* ordered Ga1.5Al0.5NSb (space group Cm): r²SCAN E_form -0.3 eV atom⁻¹
* LaGdLu2Co4Si4 (space group Imm2): LDA+U calculated bandgap 0.0 eV
* Sr2PbSnO6 (space group P2_1/c): GGA-PBEsol calculated bandgap 1.3 eV
* calcium fluorotitanate (space group Fm-3m): HSEsol calculated smallest valence-to-conduction band gap at the same k-point 7.233 eV
* CaMg2H6 (space group P4/mmm), +2.4% biaxial strain in the (110) plane: r2SCAN+D3(BJ)-ATM (remark: without LO-TO splitting) top zone-centre optical mode 1672 cm⁻¹
* MoFe2InN (space group P4/mmm): LDA (remark: doubtful: it includes the strain energy of another functional's geometry) E_form -0.3 eV atom⁻¹
* PbSiGe6 (space group I-4): GGA-PBEsol DOS near EF (about ±0.2 eV) 0.033 states/eV per atom
* Sr2CuInO3Se (space group P4/nmm): GGA-PBEsol (remark: without LO-TO splitting) top zone-centre optical mode 623 cm⁻¹